Computed values

When Cd2O3Zn in Imm2 is calculated with DFT-r2SCAN, the shear modulus μ is 22 GPa and the Young's modulus (Y) is 62 GPa. We ran DFT-r2SCAN on AgCu4Ga3Hg8S16 in I-4 and found that its shear modulus μ is 20 GPa and its Young's modulus (Y) is 55 GPa.